Task: estimate the HSE06 hybrid DFT result for the Cl–Ge complex (ClO–GeAl) in sapphire (aluminum oxide) (charge +1, spin 1/2, about C1 symmetry, nucleus: O with 3 Al at 1.86 to 1.97 Å and 1 Ge at 2.21 Å, 2.21 Å from the atom with the most spin) (remark: this charge is never the stable one).
Answer: isotropic ¹⁷O hyperfine constant A_iso -33.4 MHz, ¹⁷O anisotropic HFCC A_aniso (A∥ = A_iso + 2A_aniso) -8.44 MHz, N↑ − N↓ in the atom's Voronoi cell 0.051 electrons, s-orbital spin population in the atom's PAW sphere 0.004 electrons and p-orbital spin population in the atom's PAW sphere 0.039 electrons

Task: estimate the HSE06 hybrid DFT result for the Al–F complex (AlHf–FO) in ordered Hf0.5Zr0.5O2 [Pc] (polar orthorhombic phase, Hf and Zr in alternate (001) planes, charge +1, spin 1/2, on the O site with 2 Hf and 1 Zr at a mean 2.11 Å, about C1 symmetry, nucleus: O with 2 Zr at 2.04 to 2.16 Å and 1 Hf at 2.05 Å, 2.7 Å from the atom with the most spin) (remark: a lower, rearranged state exists).
Answer: isotropic ¹⁷O hyperfine constant A_iso -12.2 MHz, ¹⁷O anisotropic HFCC A_aniso (A∥ = A_iso + 2A_aniso) -7.05 MHz, ¹⁷O CQ -1.42 MHz, nuclear quadrupole coupling asymmetry η 0.38, N↑ − N↓ in the atom's Voronoi cell 0.039 electrons and s-orbital spin population in the atom's PAW sphere 0.002 electrons

Q: What does r2SCAN on HSE06 geometries give for the Sc–H complex (Sc_Hf–H_i) in baddeleyite-type hafnia (charge +1, spin 1/2, about C1 symmetry, nucleus: O with 2 Hf at 2.15 to 2.19 Å and 1 Sc at 2.27 Å, with the most spin) (remark: in a test radical the isotropic part was over 25% off the all-electron value)?
A: The isotropic ¹⁷O hyperfine constant A_iso is -79.1 MHz and the ¹⁷O anisotropic HFCC A_aniso (A∥ = A_iso + 2A_aniso) is -100 MHz.

Q: What does HSE06 hybrid DFT give for the Ca–Ti complex (CaZr–TiZr) in monoclinic zirconium dioxide (charge -1, spin 1/2, about C1 symmetry, nucleus: O with 3 Zr at 2.06 to 2.15 Å, 2.74 Å from the atom with the most spin) (remark: this charge is never the stable one)?
A: The isotropic ¹⁷O hyperfine constant A_iso is -4.04 MHz, the ¹⁷O anisotropic HFCC A_aniso (A∥ = A_iso + 2A_aniso) is -3.51 MHz, the ¹⁷O CQ is -0.60 MHz, the nuclear quadrupole coupling asymmetry η is 0.74, the N↑ − N↓ in the atom's Voronoi cell is 0.019 electrons and the s-orbital spin population in the atom's PAW sphere is 0.001 electrons.